Computed values

[r²SCAN molecular dynamics] rearranged form of amorphous SiO2 with F, one impact of a neutral 15 eV Ar atom, incident along the normal, aimed at a point 0.1 Å from the middle of the widest gap between the top atoms, on a line that passes 1.84 Å from F 0.5 Å below the top and 1.56 Å from O 1.2 Å below the top, slab at 0 K (remark: not checked against measurements; the total energy wasn't well conserved; one trajectory, not a mean; a learned potential made the glass): kinetic energy of the scattered Ar = 0.40 eV, scattered Ar energy normalized to its incident energy = 2.6 %